DFT results

When the (100) surface of HfCuSiAs (P4/nmm) (5.4 Å film) is calculated with r²SCAN+SOC, the near-Fermi-level density of states (DOS, window half-width ≈ 0.2 eV) is 0.679 states/eV per atom.

When tetragonal MgLa4Cu (P4/mmm) is calculated with r²SCAN+SOC, the near-Fermi-level density of states (DOS, window half-width ≈ 0.2 eV) is 1.341 states/eV per atom.

We ran GAM on the hexagonal BaFe2H6 (10-11) surface (P6/mmm) (12.3 Å film) and found that its near-Fermi-level density of states (DOS, window half-width ≈ 0.2 eV) is 0.264 states/eV per atom, its spin polarization near the Fermi level is -60.09 % and its max. atomic spin moment ms is 2.998 Bohr magnetons.

When cubic TiMo3 (Fm-3m) is calculated with HSE06, the near-Fermi-level density of states (DOS, window half-width ≈ 0.2 eV) is 0.689 states/eV per atom and the average electron speed at the Fermi level is 6.400 10⁵ m/s.

We ran HISS on a slab model of the (10-10) surface of CaAg2In (about 8 Å thick (on the ordered crystal's own axes), with Cd for the outermost Ag) and found that its near-Fermi-level density of states (DOS, window half-width ≈ 0.2 eV) is 0.362 states/eV per atom.

When the tetragonal VSnO4 (110) surface (I4_1md) (13.9 Å film) is calculated with HSE03, the near-Fermi-level density of states (DOS, window half-width ≈ 0.2 eV) is 0.084 states/eV per atom, the spin polarization near the Fermi level is 100 % and the max. atomic spin moment ms is 0.964 Bohr magnetons.

We ran PBEsol on orthorhombic Ru3Ga2Al (Cmmm) and found that its near-Fermi-level density of states (DOS, window half-width ≈ 0.2 eV) is 0.839 states/eV per atom.

When the rhombohedral PtFeO2 (11-20) surface (R-3m) (5.6 Å film) is calculated with WC, the near-Fermi-level density of states (DOS, window half-width ≈ 0.2 eV) is 1.004 states/eV per atom, the spin polarization near the Fermi level is -14.45 % and the max. atomic spin moment ms is 3.445 Bohr magnetons.

When the tetragonal MgGa2Al2 (100) surface (I4/mmm) (6.2 Å film) is calculated with PBEsol+D3(BJ), the near-Fermi-level density of states (DOS, window half-width ≈ 0.2 eV) is 0.407 states/eV per atom.

When the tetragonal Nb2VAu (110) surface (P4/mmm) (4.6 Å film) is calculated with PBEsol, the near-Fermi-level density of states (DOS, window half-width ≈ 0.2 eV) is 0.934 states/eV per atom.

When the tetragonal ZrIn2 (001) surface (I4_1/amd) (20.3 Å film) is calculated with PBEsol, the near-Fermi-level density of states (DOS, window half-width ≈ 0.2 eV) is 0.389 states/eV per atom.

When trigonal Hf2VN3 (P-3m1) is calculated with r²SCAN-L (remark: doubtful), the near-Fermi-level density of states (DOS, window half-width ≈ 0.2 eV) is 0.500 states/eV per atom.